Compound	Symmetry	Case	Theory	Remark	Result
(010) In2GaAs2Sb surface	Imm2	film thickness 12.9 Å	r2SCAN meta-GGA	-	E_vac − E_VBM 4.7 eV
LaNbO4	I41/a	(001) surface, 11.7 Å film	TPSS	-	E_vac − E_CBM 2.9 eV
TiNbC	P3m1	-	PET-MAD-S 1.6 (machine-learned potential)	doubtful: the cell is unstable against strain in DFT	Voigt–Reuss–Hill shear modulus 43.19 GPa; Young's modulus (Voigt–Reuss–Hill average) 119.2 GPa; elastic stiffness coefficient c11 317.0 GPa; elastic stiffness coefficient c12 84.00 GPa; elastic stiffness coefficient c13 93.89 GPa; elastic stiffness coefficient c33 313.8 GPa
HfTiO4	I4_1/a	-	DFT (PBEsol)	-	volume per atom 11 A^3/atom
TiNbO4	-	thin film exposing the (010) face, film thickness ca. 10 Å, Miller indices {110} in the underlying tetragonal lattice, Se substitution at the outermost O positions	DFT-LDA	-	electronic density of states near the Fermi level (within about 0.2 eV) 0.610 states/eV per atom
WMoN2	P3m1	-	DFT (PBE)	-	electronic density of states near the Fermi level (within about 0.4 eV) 0.385 states/eV per atom
(100) NiAgCu2 surface	I-4m2	film thickness 7.4 Å	DFT-LDA	-	electronic density of states near the Fermi level (within about 0.2 eV) 0.625 states/eV per atom
Sb2Te3	Pnma	nanosheet, 2 ML	PBE+D3(BJ)	-	mean distance to the closest neighbouring atom 2.903 Å; distance between the outermost atomic planes 12.87 Å; average spacing between neighboring layers 6.842 Å
SnSi6C	P1	Mg at the Sn position, substituted fraction x = 1/4	r2SCAN meta-GGA	doubtful: it includes the strain energy of another functional's geometry	substitution energy -0.2 eV
Si5Ge3	P-43m	-	DFT (PBE)	-	volume per atom 22 A^3/atom
(010) In3Al2GaP3As3 surface	Cm	film thickness 6.1 Å	DFT-LDA	-	theoretical lowest direct band-gap energy E_dir 0.663 eV
(11-20) NaSbTe2 surface	P3m1	film thickness 7.8 Å	HSE06@PBE	doubtful: the cells may differ in a second way, such as a distortion that only some of them made, so their differences needn't come from the stated change	E_vac − E_CBM 3.9 eV
ZrTaC2	R-3m	neutral Zr on the Ta site, 28 atoms/cell	r2SCAN meta-GGA	-	avg. 1NN radial relaxation around the defect (+ outward, − inward) 0.052 Å; maximum host-atom displacement 0.053 Å
dhcp Pd	-	neutral Pd vacancy (site 1 of 2), 36-atom cell, chemical potentials of the pure elements	r2SCAN meta-GGA	-	defect formation energy 1.2 eV
SnPtS2TeSe	-	nanosheet	LAK	doubtful: it includes the strain energy of another functional's geometry	mixing enthalpy ΔH_mix with respect to SnPtS2Se2 and SnPtS2Te2 in the same 2D structure -4.808 meV/atom
BN	P-6m2	neutral interstitial F, N-rich environment, 36 atoms per supercell	SevenNet-l3i5 (machine-learned potential)	doubtful: it includes the strain energy of another functional's geometry	defect formation energy -1.1 eV